r²SCAN run on ordered GaAs0.875P0.125 (P3m1) finished: min. optical phonon freq. at Γ (imag. as negative) = 32.27 1/cm
SevenNet-0+D3(BJ) (machine-learned potential) run on LaKO2 (R-3m) finished: min. optical phonon freq. at Γ (imag. as negative) = 87.39 1/cm
PET-OMat-S (machine-learned potential) run on InScYN3 (P3m1) finished: min. optical phonon freq. at Γ (imag. as negative) = 99.18 1/cm
GGA-PBEsol run on D03 GaFe3 finished: min. optical phonon freq. at Γ (imag. as negative) = 214.0 1/cm
GFN1-xTB (tight binding) run on GaIn3NAs3 (Pmm2) finished: min. optical phonon freq. at Γ (imag. as negative) = -27.58 1/cm
GFN1-xTB (tight binding) run on SnSi5C6 (P3m1), at 4.5 GPa finished: min. optical phonon freq. at Γ (imag. as negative) = 79.17 1/cm
GGA-PBEsol run on Ga2O3 (R3m) finished: min. optical phonon freq. at Γ (imag. as negative) = 124.5 1/cm, average electronic part of the relative permittivity = 4.375, directionally averaged long-wavelength refractive index = 2.092 [expt.: Ga2O3 (β, C2/m): electronic permittivity 3.6, refractive index 1.9 (approximate, near infrared)]
PW91 run on GeSe, nanosheet finished: min. optical phonon freq. at Γ (imag. as negative) = 74.16 1/cm